Formula & Symmetry & System & Functional & Result \\
\hline
Sc2Sb2Se3Te3 & Pm & at 1 GPa & r2SCAN+D3(BJ) & cell length a 6.964 Å; cell length b 4.019 Å; lattice parameter c 10.10 Å; theoretical density 5.775 g cm⁻³; mean nearest-neighbour (NN) spacing 2.740 Å; minimum distance from Te to its nearest neighbors 2.704 Å \\
Mg2Sc2Pd3Pt9 & Cm & Cm order with 33% unlike pairs & r2SCAN+SOC & theoretical energy gap 0.00 eV \\